Pb2Sn2STe3 [P4mm, no. 99] | v2-sregTM (remark: doubtful) | optical extinction coefficient at a wavelength of 589 nm 3.767
W3CrO12 [I4mm, no. 107], on the lattice of W3MoO12 | EV93 (remark: doubtful) | optical extinction coefficient at a wavelength of 589 nm 1.276
Cr4Mo3 [C2/m, no. 12] | r2SCAN meta-GGA (remark: doubtful: two programs disagree under PBEsol) | optical extinction coefficient at a wavelength of 589 nm 4.500 | optical extinction coefficient at a wavelength of 193 nm 2.936
Lu3ScSb4 [Pm-3m, no. 221], +3% uniaxial strain along [111], other dimensions held | r2SCAN meta-GGA (remark: doubtful) | optical extinction coefficient at a wavelength of 589 nm 1.803
ordered W0.75Mo0.25O3 [I4mm, no. 107], +1.2% uniaxial strain along [100] | HSE06 hybrid DFT (remark: doubtful) | optical extinction coefficient at a wavelength of 589 nm 0.015
In4AlP4Sb [Imm2, no. 44], at 4 GPa | r2SCAN meta-GGA (remark: doubtful) | optical extinction coefficient at a wavelength of 589 nm 0.248 | refractive index at 193 nm 1.284
HfPt2Se6 [C2/m, no. 12] | rev-vdW-DF2 (remark: doubtful) | optical extinction coefficient at a wavelength of 589 nm 2.029
W4IrPtNi2Al8 [Fmm2] | v2-sregTM (remark: doubtful) | optical extinction coefficient at a wavelength of 589 nm 3.338
SrRhHgGa2 [P4/mmm, no. 123] | DFT (PBEsol) (remark: doubtful: two programs disagree under PBEsol) | optical extinction coefficient at a wavelength of 589 nm 2.646
4H-germanium, +4.5% shear strain between [11-20] and [1-100] | DFT (PBEsol) | optical extinction coefficient at a wavelength of 589 nm 1.934 | refractive index at 193 nm 0.796 | optical extinction coefficient at a wavelength of 193 nm 2.561 [experiment: unstrained Ge (diamond, Fd-3m): refractive index 4.02 (298 K)]
ordered Cd0.8Zn0.2S [I-4m2, no. 119], -2.4% biaxial strain in the (001) plane | rSCAN (remark: doubtful) | optical extinction coefficient at a wavelength of 589 nm 0.231
Hf6CoGa2 [P-62m, no. 189], at 16 GPa | DFT (PBEsol) (remark: doubtful: two programs disagree under PBEsol) | optical extinction coefficient at a wavelength of 589 nm 3.049 | optical extinction coefficient at a wavelength of 193 nm 2.403
CuCd2GaS4 [Pmn2_1, no. 31], on the lattice of CuCd2GaSe4 | M11 (remark: doubtful) | optical extinction coefficient at a wavelength of 589 nm 0.000
TaP (tantalum phosphide) [Cmcm, no. 63] | r2SCAN meta-GGA (remark: doubtful: two programs disagree under PBEsol) | optical extinction coefficient at a wavelength of 589 nm 2.881
Mg2GeO4 (magnesium orthogermanate) [C2/m, no. 12], on the lattice of Mg2SnO4 | HSE06 hybrid DFT | optical extinction coefficient at a wavelength of 589 nm 0.000
Zn5HgTe6 [P1, no. 1] | r2SCAN meta-GGA (remark: doubtful: two programs disagree under PBEsol) | optical extinction coefficient at a wavelength of 589 nm 0.901